Computed values

Q: What does rev-vdW-DF2 give for the reaction Ru(PhEt)* + O* → Ru* + cyclo[C(CH2CH3)(O)CHCHCHCHCH]* on Ru(0001) (PhEt: ethylbenzene) (remark: this method puts whole depositions too far uphill)?
A: The reaction energy relative to isolated adsorbed species, without coadsorbate interactions is 0.99 eV.

Task: estimate the optB88-vdW//r2SCAN+rVV10 result for the reaction Hhfac → hfac* + H* (by O-H scission; Hhfac = hexafluoroacetylacetone (enol)) on clean Mo(110) (supercell area of 1.12 nm²) (remark: not checked against measurements).
Answer: annealed-surface reaction energy, separated reactants to adsorbed products -4.53 eV